According to r2SCAN and r2SCAN+rVV10, C<sub>8</sub>HCsN<sub>4</sub>O<sub>2</sub> (P-1) has a clamped-ion dielectric permittivity ε(∞) of 3.04, an ionic contribution to the dielectric constant of 1.82, an optical refractive index of 1.74, a birefringence Δn of 0.494, a below-gap reflectance of 0.073 and an electronic polarisability of 21.9 Å³ per formula unit.

According to r2SCAN meta-GGA, Bi4O3(BO3)2 (P21/c) has a clamped-ion dielectric permittivity ε(∞) of 5.00, an ionic contribution to the dielectric constant of 42.7, an optical refractive index of 2.24, a birefringence Δn of 0.045, a below-gap reflectance of 0.146 and an electronic polarisability of 27.9 Å³ per formula unit.

At the r2SCAN and HSE06 level, Ba<sub>2</sub>CuF<sub>6</sub> (Cmce) shows a clamped-ion dielectric permittivity ε(∞) of 2.46, an ionic contribution to the dielectric constant of 8.44, an optical refractive index of 1.57, a birefringence Δn of 0.016, a below-gap reflectance of 0.049 and an electronic polarisability of 10.7 Å³ per formula unit.

At the HSE06 hybrid DFT level, Ag2AlAsSe4 (I-4) shows a clamped-ion dielectric permittivity ε(∞) of 8.20, an optical refractive index of 2.86, a birefringence Δn of 0.028, a below-gap reflectance of 0.233 and an electronic polarisability of 34.9 Å³ per formula unit.